TaWMo2S8 in P3m1 was studied in DFT-PBEsol (remark: doubtful: it includes the strain energy of another functional's geometry), where its formation energy equals -1.03 eV per atom.
Experimentally, Cs3AsO4 (phase not stated) has a formation enthalpy of -1668.5 kJ/mol (298.15 K). Within AM05, Cs3AsO4 in Imm2 (remark: doubtful: it includes the strain energy of another functional's geometry) is found to have a formation energy of -1.68 eV per atom.
I3 O1 Sb1 in C2/m was studied in DFT (LDA) (remark: doubtful: it includes the strain energy of another functional's geometry), where its formation energy equals -0.67 eV per atom.
BaLuCuTe3 in Cmcm was studied in rSCAN (remark: doubtful: it includes the strain energy of another functional's geometry), where its formation energy equals -1.40 eV per atom.
Within DFT-r2SCAN, La2CoPtGa4Al8 in I4/mmm is found to have a formation energy of -0.67 eV per atom.
Within DFT (LDA), Sc6Ru3Au2 in Immm is found to have a formation energy of -0.60 eV per atom.
NiAs-type NbS (NiAs-type input structure) was studied in PET-MAD-S 1.6 (machine-learned potential), where its formation energy equals -1.10 eV per atom.
Within DFT-HSE06, H3 I1 Pb2 in P-3m1 (remark: doubtful: it includes the strain energy of another functional's geometry) is found to have a formation energy of 0.20 eV per atom.
In experiments on HgSe (sphalerite, F-43m), the formation enthalpy is -59.413 kJ/mol (298 K). Within PET-OMat-S (machine-learned potential), rock-salt HgSe in Fm-3m (starting from the I4/mmm structure) is found to have a formation energy of -0.04 eV per atom.
Ag1 Cu4 Ni3 in P2/m was studied in DFT-PBEsol, where its formation energy equals 0.09 eV per atom.
Within rVV10, Br6 Ge1 Mn2 in C2/m is found to have a formation energy of -0.96 eV per atom.
Within PET-OMAD-S (machine-learned potential), Bi1 Ge1 Se2 Y4 in Imma (Imma chemical order, 62% hetero-pairs) is found to have a formation energy of -1.42 eV per atom.